Simulation summary

compound & symmetry & method & directionally averaged hole effective mass (harmonic mean) [mₑ] \\
\hline
YSc3Al4N8 & R-3m & DFT-PBE & 0.467 \\